SrClBr (space group R-3m) (+0.5% biaxial strain in the (11-20) plane) was studied in HSE06+BSE, where its BSE refractive index at 589 nm equals 1.912.